Compound	Space group	System	Method	Minimum Pd–Pd nearest-neighbor distance [Å]	Smallest separation between any palladium atom and its nearest aluminum neighbour [Å]	Minimum Al–Al nearest-neighbor distance [Å]
Al3Pd2	P-3m1	random distribution of Pd on the Al sublattice, 6.0 defects per 100 lattice sites, i.e. 10% of the Al sublattice	DFT-PBEsol	2.59	2.41	2.76